HSE06 hybrid DFT run on hexagonal Ba2PtCuSb2 (P-6m2) finished: calculated bandgap = 0.00 eV